First-principles data

crystal & space group & method & remark & density of states within about 0.2 eV of the Fermi level [states/eV per atom] \\
\hline
B2 PdCu & Pm-3m & LDA & doubtful & 0.652 \\